Calculated properties

PBEsol run on L21 InPd2Sc finished: lowest optical phonon at the zone centre (negative if imaginary) = 96.74 cm⁻¹